Calculated properties

Crystal  Case  Theory  Remark  Result
sapphire (Al2O3)  point defect Ir_i, in the q = +3 charge state  r2SCAN  metastable, as the same atoms form a lower defect  Al Bader charge (one atom, 3.7 Å from the defect center) 2.50 e
bare, unpassivated (10-10) AlN  surface Al atom (bonded to 3 N, and to C of the adsorbate; 0.1 Å above the adsorbate-free surface's top heavy atom) beside intact adsorbed AlEt3, at a coverage of 1.08/nm²  r2SCAN on r2SCAN+rVV10 geometries  partly dissociated, with a bond stretched by over 18%; at best metastable, as a reacted form is lower  Bader atomic charge q(Al) in the electronic ground state 2.39 e; Bader charge on Al in the core-hole state, including the charge of the hole 2.59 e